compound & symmetry & theory & calculated VBM–CBM gap [eV] \\
\hline
Cs4H4TeS3 & Cm & DD-PBE0 & 3.24 \\